DFT results

We ran ωB97M-V//ωB97X-D3(BJ) on gaseous AlI2 (name: aluminium diiodide) and found that its energy of the optimised cation relative to the vertically ionised molecule is -0.85 eV and its energy of the optimised anion relative to the vertically formed anion is -0.68 eV.

We ran ωB97M-V//ωB97X-D3(BJ) on gaseous AsH2(NCO) (name: (isocyanato)arsine) and found that its energy of the optimised cation relative to the vertically ionised molecule is -0.45 eV.

When gaseous Zn(allyl)2 (name: bis(allyl)zinc) is calculated with ωB97M-V//ωB97X-D3(BJ), the energy of the optimised cation relative to the vertically ionised molecule is -0.46 eV.

When gaseous MgBr(NH2) (name: amidobromomagnesium) is calculated with ωB97M-V//ωB97X-D3(BJ), the energy of the optimised cation relative to the vertically ionised molecule is -0.29 eV and the energy of the optimised anion relative to the vertically formed anion is -0.41 eV.

When gaseous MoCpCl2 (name: dichloro(cyclopentadienyl)molybdenum) is calculated with ωB97M-V//ωB97X-D3(BJ), the energy of the optimised cation relative to the vertically ionised molecule is -0.36 eV and the energy of the optimised anion relative to the vertically formed anion is -0.13 eV.

When gaseous Ta(NMe2)4 (name: tetrakis(dimethylamido)tantalum) is calculated with ωB97M-V//ωB97X-D3(BJ), the energy of the optimised cation relative to the vertically ionised molecule is -0.78 eV.

When gaseous Mo(OH) (name: hydroxomolybdenum) is calculated with ωB97M-V//ωB97X-D3(BJ), the energy of the optimised cation relative to the vertically ionised molecule is -0.08 eV and the energy of the optimised anion relative to the vertically formed anion is -0.03 eV.

When gaseous GeMe3(CH2Ph) (name: (benzyl)trimethylgermane) is calculated with ωB97M-V//ωB97X-D3(BJ), the energy of the optimised cation relative to the vertically ionised molecule is -0.47 eV.

When gaseous Mo(NMe2)4 (name: tetrakis(dimethylamido)molybdenum) is calculated with ωB97M-V//ωB97X-D3(BJ), the energy of the optimised cation relative to the vertically ionised molecule is -0.13 eV.

We ran ωB97M-V//ωB97X-D3(BJ) on gaseous SiH2Cl2 (name: dichlorosilane (DCS)) and found that its energy of the optimised cation relative to the vertically ionised molecule is -0.35 eV.

When gaseous TeCl(NH2) (name: amidochlorotellurium) is calculated with ωB97M-V//ωB97X-D3(BJ), the energy of the optimised cation relative to the vertically ionised molecule is -0.21 eV and the energy of the optimised anion relative to the vertically formed anion is -1.30 eV.

We ran ωB97M-V//ωB97X-D3(BJ) on gaseous Mn(MeCp) (name: (methylcyclopentadienyl)manganese) and found that its energy of the optimised cation relative to the vertically ionised molecule is -0.21 eV and its energy of the optimised anion relative to the vertically formed anion is -0.12 eV.

When gaseous CoF(CO)2 (name: dicarbonylfluorocobalt) is calculated with ωB97M-V//ωB97X-D3(BJ), the energy of the optimised cation relative to the vertically ionised molecule is -0.75 eV.

When gaseous GeMe3(iPr) (name: isopropyltrimethylgermane) is calculated with ωB97M-V//ωB97X-D3(BJ), the energy of the optimised cation relative to the vertically ionised molecule is -1.01 eV.

When gaseous InCl2I (name: dichloroiodoindium) is calculated with ωB97M-V//ωB97X-D3(BJ), the energy of the optimised cation relative to the vertically ionised molecule is -0.50 eV and the energy of the optimised anion relative to the vertically formed anion is -1.30 eV.

We ran ωB97M-V//ωB97X-D3(BJ) on gaseous Hf(CH2Ph)Cl3 (name: (benzyl)trichlorohafnium) and found that its energy change on relaxation and rearrangement of the cation after vertical ionization is -1.00 eV and its change in anion energy upon optimization from the neutral structure (anion rearranges) is -0.37 eV.

We ran ωB97M-V//ωB97X-D3(BJ) on gaseous TiCpH3 (name: (cyclopentadienyl)trihydridotitanium) and found that its energy change on relaxation and rearrangement of the cation after vertical ionization is -3.13 eV and its energy of the optimised anion relative to the vertically formed anion is -0.36 eV.

We ran ωB97M-V//ωB97X-D3(BJ) on gaseous Fe(CO)3(N2) (name: tricarbonyl(dinitrogen)iron) (remark: a ground state's spin is unsure) and found that its energy of the optimised cation relative to the vertically ionised molecule is -0.92 eV.

We ran ωB97M-V//ωB97X-D3(BJ) on gaseous ZnH(NEtMe) (name: (ethylmethylamido)hydridozinc) and found that its energy of the optimised cation relative to the vertically ionised molecule is -0.17 eV.

We ran ωB97M-V//ωB97X-D3(BJ) on gaseous HfCl2(OH)2 (name: dichlorodihydroxohafnium) and found that its energy of the optimised cation relative to the vertically ionised molecule is -0.74 eV.

We ran ωB97M-V//ωB97X-D3(BJ) on gaseous WO(OH) (name: hydroxooxotungsten) and found that its energy of the optimised cation relative to the vertically ionised molecule is -0.66 eV.

We ran ωB97M-V//ωB97X-D3(BJ) on gaseous CrO2Me2 (name: dimethyldioxochromium) and found that its energy change on relaxation and rearrangement of the cation after vertical ionization is -3.19 eV and its energy of the optimised anion relative to the vertically formed anion is -0.47 eV.

We ran ωB97M-V//ωB97X-D3(BJ) on gaseous GeCl3(SMe) (name: trichloro(methanethiolato)germane) and found that its energy of the optimised cation relative to the vertically ionised molecule is -0.40 eV and its energy of the optimised anion relative to the vertically formed anion is -1.31 eV.

We ran ωB97M-V//ωB97X-D3(BJ) on gaseous InCl(OMe) (name: chloro(methoxo)indium) and found that its energy of the optimised cation relative to the vertically ionised molecule is -0.99 eV and its energy of the optimised anion relative to the vertically formed anion is -0.60 eV.